Calculated properties

According to r²SCAN+U+rVV10 shifted to the HSE06 gap, NiCl2·2H2O in C2/m has a refractive index along the b axis at 589 nm of 1.68, a refractive index n at 37° from [100] (λ = 589 nm) of 1.73 and a n(589 nm) at 44° from c of 1.79. As measured, NiCl2·2H2O (C2/m) has a refractive index of 1.783 (single crystal, at 589 nm, greatest principal value, 293 K, immersion).

According to r²SCAN+rVV10, KLiI2Br6 in P1 has a potassium 3p occupation number per atom of 6.0, an occupied K 3p band center relative to the Fermi level of -13.37 eV, an iodine 5p occupation number per atom of 4.5, an occupied I 5p band center relative to the Fermi level of -3.55 eV, a bromine 4p occupation number per atom of 5.4 and an occupied Br 4p band center relative to the Fermi level of -2.60 eV.

At the DFT-r2SCAN level, RhPtB in Fdd2 shows a closest Rh–B contact distance of 2.11 Å and a closest Pt–B contact distance of 2.23 Å.

At the r²SCAN+rVV10 shifted to the HSE06 gap level, BaIn2Se4 in Cccm shows a long-wavelength index of refraction of 2.43, a high-frequency relative permittivity of 5.90, a RI at 589 nm of 2.61, a zero-frequency electronic birefringence Δn(0) of 0.183, a birefringence at 589 nm of 0.221 and a νd of 9.5.

At the r²SCAN shifted to the HSE06 gap level, Cs3NdSb2O6 in P-3m1 (remark: 4f levels left out) shows a photon energy at which the direct absorption coefficient reaches 1 μm⁻¹ of 3.95 eV, a calculated E_onset − Eg of 0.01 eV, a photon energy at which the direct absorption coefficient reaches 10 μm⁻¹ of 4.29 eV, an optical absorption coefficient for vertical transitions at a wavelength of 589 nm of 0.00 per μm and an ideal solar conversion efficiency of a 0.5 micron thick PV cell without phonon-assisted absorption of 0.0 %.

At the r²SCAN+rVV10 shifted to the HSE06 gap level, KOsBr6 in C2/c shows a refractive index at 589 nm normal to the bc plane of 2.80, a refractive index along the b axis at 589 nm of 2.71 and an index of refraction for c-polarized light (589 nm) of 3.09.

According to DFT-r2SCAN, Pd14CuGa in Amm2 has a mean Bader atomic volume of palladium of 15.1 Å3, a mean Bader atomic volume of copper of 11.4 Å3 and a mean Bader atomic volume of gallium of 11.8 Å3.

At the r²SCAN+U level, RaCo(SO4)2 in P-1 shows a magnetization M of 0.0 μ_B/atom.

According to DFT-HSE06, HgCd(CO3)2 in C2/c has a calculated direct band gap of 3.51 eV, a calculated SOC-corrected band gap of 3.18 eV and a calculated direct band gap with SOC of 3.49 eV.

According to DFT-r2SCAN, Ti10Ge3Sb3 in P-62m has a maximum ρλ over the transport axes of 41.2 ×10⁻¹⁶ Ω m² and a spin polarisation of the current of -12 %.

According to DFT-r2SCAN, MoFeNiPt in I-4m2 has a Mo spin moment magnitude (with SOC) of 0.45 Bohr magnetons, a Fe spin moment magnitude (with SOC) of 2.83 Bohr magnetons, a Ni spin moment magnitude (with SOC) of 0.29 Bohr magnetons and a total spin magnetic moment with spin-orbit coupling of 2.45 μB per formula unit.

At the DFT-r2SCAN level, Hf2Ni3CuIn2 in P3m1 shows a DOS(EF) of 0.42 per eV per atom.

According to DFT-r2SCAN, FeNiIr2 in I4/mmm has a closest Fe–Ir contact distance of 2.60 Å and a closest Ni–Ir contact distance of 2.60 Å.

According to r²SCAN+SOC, Cs3SrPb2F9 in P-3m1 has an energy separation of the spin-split valence bands of 0.00 meV, a linear spin-splitting coefficient for holes of 0.00 eV Å, a spin splitting of the conduction band of 0.00 meV and a spin-splitting coefficient α for conduction electrons of 0.00 eV Å.

According to DFT-r2SCAN, FeTeS in Pmn21 has a hole effective mass along [001] of 0.62 m₀, an effective mass of holes in the a direction of 0.73 m₀ and a hole effective mass along the b axis of 1.4 m₀.

At the DFT-r2SCAN level, Sc2TeS in P6_3/mmc shows a C11 of 135 GPa, a C12 of 57.6 GPa, a C13 of 60.0 GPa, a C33 of 158 GPa and a C44 of 72.5 GPa.